Computed values

crystal & system & theory & remark & nuclear quadrupole coupling constant C_Q of ¹⁷O [MHz] \\
\hline
a-InGaZnO4 obtained at a quenching rate of 270 K ps⁻¹ & O atom (bonded to 1 In, 1 Ga and 1 Zn; 2.80 Å from the defect) at interstitial H (charge -1; as H on metal; nearest metals Zn at 1.7 Å, In at 1.9 Å, Ga at 2.9 Å, In at 3.1 Å and Ga at 3.5 Å) & LAK on r2SCAN geometries & such values missed their lab check; a learned potential made the glass; usually not the lowest form at this charge; includes a lasting rearrangement of the glass & 3.42 \\